First-principles data

At the DFT (PBEsol) level, NaAgHgO2 (I4mm) (pressurized to 7.5 GPa) (remark: doubtful) shows a smallest first-neighbour distance of mercury of 1.992 Å and a longest Hg bond length in the first coordination shell of 2.044 Å.

According to DFT (PBEsol), Mo4HgPb (C2/m) has a smallest first-neighbour distance of mercury of 2.908 Å and a longest Hg bond length in the first coordination shell of 3.317 Å.

According to DFT (PBEsol), Cd4Hg4S7Se (Pm) has a smallest first-neighbour distance of mercury of 2.533 Å and a longest Hg bond length in the first coordination shell of 2.642 Å.